First-principles data

DFT-HSE06 gives phosphorus-site antimony (Sb$_{P}$) (site 2 of 2) in tetragonal NaLiFe$_2$P$_2$ [P4mm, #99] (1 out of 8) (remark: doubtful: the cells may be in different spin or electronic states, so their differences needn't come from the stated change) a DOS within ~0.4 eV of E$_F$ of 0.212 states/eV per atom.
BEEF-vdW predicts that a neutral platinum-site vacancy (V$_{Pt}$) (site 1 of 2) in orthorhombic K$_3$Pt$_2$O$_4$ [Cmcm, #63] (36-atom simulation cell) has a DOS within ~0.4 eV of E$_F$ of 0.625 states/eV per atom.
DFT (LDA) predicts that TaCoSi [Pnma] has a DOS within ~0.4 eV of E$_F$ of 0.472 states/eV per atom.
DFT-PBEsol predicts that zinc-site gallium (Ga$_{Zn}$) (site 2 of 2) in tetragonal TaPt$_4$Zn$_3$ [P4/mmm, #123] (16.7% Ga doping) has a DOS within ~0.4 eV of E$_F$ of 0.346 states/eV per atom.
rev-vdW-DF2 gives orthorhombic Ti$_6$TeSe$_5$ [Cmm2, #35] (remark: doubtful: it relaxed to a cell whose proportions differ from the given one's by over 8%) a DOS within ~0.4 eV of E$_F$ of 0.727 states/eV per atom and a ΔE$_{mix}$ vs. P4/nmm TiTe and P4/nmm TiSe of 7.549 meV atom⁻¹.
r2SCAN+rVV10 gives Ti5Cu [Cmmm] a DOS within ~0.4 eV of E$_F$ of 1.353 states/eV per atom.
MS-B86bl gives trigonal Co$_3$Ag$_2$Cu$_3$ [P3m1, #156] a DOS within ~0.4 eV of E$_F$ of 0.573 states/eV per atom, a spin polarisation near the Fermi level of -47.07 % and a largest single-site spin moment (m$_{max}$) of 1.915 μB.
r2SCAN+rVV10 gives vanadium-site cobalt (Co$_{V}$) in tetragonal VRh [P4/mmm, #123] (1 out of 16) (remark: doubtful: the cells may be in different spin or electronic states, so their differences needn't come from the stated change) a DOS within ~0.4 eV of E$_F$ of 0.958 states/eV per atom.
DFT-HSE06 gives S substituting for N in Co3N [P6322] (1 in 6) a DOS within ~0.4 eV of E$_F$ of 0.172 states/eV per atom, a spin polarisation near the Fermi level of -51.18 %, a total spin magnetic moment of the cell of 35.18 μB and a largest single-site spin moment (m$_{max}$) of 2.036 μB.
r2SCAN+SOC predicts that a neutral Al-on-Hf antisite in Hf2AlN MAX phase [P63/mmc] (32-atom cell) has a DOS within ~0.4 eV of E$_F$ of 0.318 states/eV per atom.
optB88-vdW predicts that W4Ru6NiPt [P1] has a DOS within ~0.4 eV of E$_F$ of 1.023 states/eV per atom.
DFT-PBEsol gives ScAg2Sb [P4/mmm] a DOS within ~0.4 eV of E$_F$ of 0.344 states/eV per atom.
DFT (LDA) gives tetragonal Mg$_2$ScCu [P4mm, #99] a DOS within ~0.4 eV of E$_F$ of 0.703 states/eV per atom.
DFT-r2SCAN gives gold-site palladium (Pd$_{Au}$) in monoclinic Zr$_2$AuAl$_2$ [C2/m, #12] (8.33% Pd doping) a DOS within ~0.4 eV of E$_F$ of 0.578 states/eV per atom.
r2SCAN+rVV10 predicts that copper-site iron (Fe$_{Cu}$) in tetragonal BaYCuNiO$_5$ [P4mm, #99] (1 out of 4) has a DOS within ~0.4 eV of E$_F$ of 0.192 states/eV per atom, a spin polarisation near the Fermi level of 72.17 %, a total spin magnetic moment of the cell of 9 μB and a largest single-site spin moment (m$_{max}$) of 3.572 μB.
DFT-PBEsol predicts that Ga substituting for In in Sc3Ru2In3 [P-62m] (1 in 9) has a DOS within ~0.4 eV of E$_F$ of 0.692 states/eV per atom.